First-principles data

r2SCAN+U predicts that Ca1 Ni1 O3 (I4/mcm, no. 140) has a bare Drude plasma energy of 3.04 eV, a minimum unscreened plasma energy over polarizations of 2.85 eV, a position of the lowest plasmon resonance of 3.92 eV, a spectral width of the transmission window above the plasmon of 0.00 eV, a −ε1/ε2 at 633 nm of 0.08 and a total solar absorptance of an opaque surface of 53 %.

r2SCAN meta-GGA gives La3 Pt1 (Pnma, no. 62) a bare Drude plasma energy of 2.10 eV, a minimum unscreened plasma energy over polarizations of 2.02 eV, a position of the lowest plasmon resonance of 10.85 eV, a −ε1/ε2 at 633 nm of 0.71, a total solar absorptance of an opaque surface of 34 % and a VLT (10 nm film) of 29 %.